Calculated properties

Within r2SCAN+rVV10, tetragonal (P42/nmc) ZrO2 with N on 3.12% of the anion sites and compensating vacancies on 1.56% of the O sites (clamped to the polar phase's (111) plane at +2% biaxial strain, in its own lowest orientation, Zr32O61N2 cell) (remark: the tetragonal cell is distorted, and is tetragonal only on average) is found to have a mean Zr charge state from Bader partitioning, positive for electron loss of 2.68 e, a mean O charge state from Bader partitioning, positive for electron loss of -1.35 e and a mean N charge state from Bader partitioning, positive for electron loss of -1.75 e.